First-principles data

formula & system & method & remark & reverse barrier referenced to the products adsorbed separately [eV] \\
\hline
conversion of adsorbed HCOOH to adsorbed HCOO plus adsorbed hydrogen on Ru(0001) covered beforehand by 1.3 hfac per nm² & 1.59 nm² cell, hfac: hexafluoroacetylacetonate & rev-vdW-DF2 & this method missed its lab check on clean surfaces' barriers & 1.43 \\
Langmuir–Hinshelwood step Si$_3$H$_8$* + I* → SiH$_3$SiH$_2$SiH$_2$* + HI* on I-precovered (5.9 I per nm²), Si-terminated Mo$_3$Si(110) & 1.35 nm² cell & optB88-vdW//rev-vdW-DF2 & the same calculation in rev-vdW-DF2 missed its lab check on clean surfaces' barriers; the layer rearranges into a higher form than its reference, and a lower one may exist & 1.53 \\